First-principles data

- Zr₂Ta₃Fe (space group R-3m): r2SCAN calculated energy gap 0.00 eV
- Ni₃ZnO₇ (space group R-3), N_O defect (next to 3 Ni), 1 out of 28: PBEsol ΔE_sub 3.31 eV
- Ga₂Al₅N₇ (space group Imm2), As_N defect (site 1 of 4), 7.14% As doping: DD-RSH-CAM calculated largest gap near EF 3.130 eV, calculated electronic gap between occupied and empty levels 3.130 eV
- Cu₂BiInSe₄ (space group I-42m), Ti_Bi defect, 1 out of 4: r2SCAN total spin magnetic moment of the cell 1 μB, highest spin moment of any atom 0.891 μB
- TiV2C (space group Cmcm): PBEsol atomic volume 11.2 Å^3/atom
- YCu₂Zn (space group Pnma), neutral Y_Cu defect (9-fold site), 32 atoms per supercell: HSE06 DOS within ~0.4 eV of EF 0.419 states/eV per atom
- PdAl (space group P2₁3), Nb_Al defect, 1 out of 16: LDA DOS within ~0.4 eV of EF 0.224 states/eV per atom
- AuAlS₂ (space group C2/m): HSE06 calculated energy gap 2.50 eV
- In₅AlAs₃Sb₃ (space group P3m1), neutral In_Sb defect (site 2 of 3), 36 atoms per supercell: r2SCAN average nearest-neighbor outward relaxation at the defect site -0.013 Å, max. displacement of host atoms 0.116 Å
- CsGaBr4 (space group Pnma), (100) surface, 12.2 Å film: AM05 surface formation energy 0.04 J m⁻²
- PdZn3 (space group I4/mmm), neutral Pd vacancy, 36-atom cell, Zn-rich: HSE06 (remark: doubtful: it includes the strain energy of another functional's geometry) formation energy E_f 0.60 eV
- CuCo₂As₂O₈ (space group P-1): HSE06 calculated energy gap 3.01 eV